bare W(110) surface, reaction [C3H8N]* + HfCl4 → Cl* + [C3H8N]HfCl3* at a full inhibitor layer of trimethylamine (bound by NMe3 → C3H8N* + ½ H2; 3.4 per nm²), supercell area of 1.48 nm² by r2SCAN+rVV10 (remark: includes a rearrangement of the surface) => Bader net atomic charge of the reacting W at the saddle point 0.10 e, Bader net atomic charge of the reacting N at the saddle point -1.19 e, Bader net atomic charge of the reacting Hf at the saddle point 2.31 e, Bader net atomic charge of the reacting Cl at the saddle point -0.72 e